{"compound": "AlH(CH3)2 adsorbed on the Al/Rh-terminated (110) surface of RhAl precovered with Al at 15.8 nm⁻²", "system": "1.01 nm² cell", "method": "rev-vdW-DF2", "shortest bond between an Al atom of the adsorbate and an Al atom of the surface [Å]": 2.78, "shortest H–Al bond length between adsorbate and surface [Å]": 1.72, "d(Al–C) in the adsorbate [Å]": 1.98, "d(Al–H) in the adsorbate [Å]": 1.80}